Computed values

According to PET-OMat-S (machine-learned potential), Al3WTi2Sc2 (space group I-4m2) has an elastic constant C44 of 74.65 GPa, a Poisson's ratio (Hill average) of 0.322, a longitudinal speed of sound in a polycrystal of 5.535 km/s, a transverse speed of sound in a polycrystal of 2.838 km/s and an elastic Debye temperature of 364.2 K.

According to evGW@r²SCAN, chalcopyrite copper gallium telluride (-0.5% [110] uniaxial strain) has a theoretical band gap of 1.17 eV. Experimentally, unstrained CuGaTe2 (chalcopyrite, I-42d) has a band gap of 1.24 eV.

According to r²SCAN, SnCd2MgO4 (space group Imm2) (at 15 GPa) has a longest distance from Mg to its first shell of neighbours of 1.983 Å and a change in volume of -26.78 %.

At the r²SCAN level, WPdNi2Ge2 (space group P4mm) shows a volume of 13.6 Å³/atom.

According to SevenNet-l3i5 (machine-learned potential), NiNb7 (space group R-3m) has an energy of formation of 0.06 eV/atom.

At the PBEsol+DMFT level, LiPtPd2 (space group P4/mmm) shows a largest lasting moment of a d shell in the paramagnet of 0.061 μB, a largest instantaneous moment of a d shell of 0.715 μB and a mass enhancement of the quasiparticles of 1.070.

At the r²SCAN level, MoRePSb3 (space group Cm) shows a density of states within about 0.2 eV of the Fermi level of 0.477 states/eV per atom.

At the HSE06 level, IrSr3C3P2N (space group Pm) shows a density of 4.346 g/cm³, a mean distance to the nearest neighbour of 1.924 Å, a lattice constant a of 9.228 Å, a lattice constant b of 5.664 Å, a lattice constant c of 9.290 Å and a β of the conventional cell of 116.8 °.

According to DD-PBE0, NbTa3O10 (space group Cm) (at 8 GPa) (remark: doubtful: the cell's symmetry or starting geometry may have kept it from a lower structure) has a theoretical band gap of 4.14 eV.

At the r²SCAN+D4 level, C6H8B2O4 (space group P-1) ((010) biaxial strain, ε = +1.2%) (remark: doubtful) shows a hole mass (harmonic mean over directions) of 1.732 m_e.

According to SOGGA11-X, Cr2CaS4 (space group P2/m) (parallel spin configuration) has a theoretical band gap of 3.56 eV.

At the LDA level, Zn2CuCdSe4 (space group I-42m) (at the lattice parameters of MgCuZn2Se4) shows a density of states within about 0.2 eV of the Fermi level of 0.533 states/eV per atom.

According to GGA-PBEsol, AlCuSSe (space group I212121) ((010) biaxial strain, ε = +1%) has an energy relative to the unstrained cell of 1.064 meV/atom and a mean in-plane stress, positive in tension of 0.897 GPa.

At the AM05 level, VNbMn2O8 (space group P2/m) shows a theoretical band gap of 0.00 eV.

At the HSE06+D3(BJ) level, C10H4Br2N4S4 (space group P21/c) shows a theoretical band gap of 1.83 eV.

According to r²SCAN, NpSbS (space group P4/nmm) has a density of states within about 0.2 eV of the Fermi level of 0.145 states/eV per atom, a spin polarisation near the Fermi level of 93.26 % and a largest spin moment on one atom of 3.676 μB.

At the HSE06 level, SnAl4GeTe2 (space group I-4) (+2.4% [110] uniaxial strain) shows a lattice constant c of 12.13 Å, a density of 3.989 g/cm³, a mean distance to the nearest neighbour of 2.565 Å, a shortest distance from Ge to its first shell of neighbours of 2.472 Å, a longest distance from Ge to its first shell of neighbours of 2.486 Å and a mean transverse strain of -0.576 %.

According to r²SCAN, Ir3TaO8 (space group R-3) has a density of states within about 0.4 eV of the Fermi level of 0.398 states/eV per atom, a shear modulus (Hill average) of 136.0 GPa, a Young's modulus (Hill average) of 356.7 GPa, an elastic constant C11 of 510.8 GPa, an elastic constant C12 of 189.8 GPa and an elastic constant C13 of 254.5 GPa.

According to PET-OMat-S (machine-learned potential), Fe6ZnSi (space group P-6m2) has a lowest optical phonon at the zone centre (negative if imaginary) of 123.2 cm⁻¹.

According to WC, Au2SmGe2 (space group I4/mmm) has a net moment of 1.15 μB/atom.

At the PET-OMat-S (machine-learned potential) level, Ta2Mn2CSi2 (space group I4/mmm) shows a bulk modulus of 207 GPa.

At the GGA-PBEsol level, W5NbTa2 (space group Fmmm) shows a density of states within about 0.4 eV of the Fermi level of 0.515 states/eV per atom.

At the HSE06 level, PdAg3La2 (space group Pmm2) (at the lattice parameters of La2Ag3Ni) shows a density of states within about 0.2 eV of the Fermi level of 0.596 states/eV per atom.

At the GGA-PBEsol level, AgPSe (space group Pnma) ((001) biaxial strain, ε = +0.8%) shows a theoretical band gap of 0.00 eV.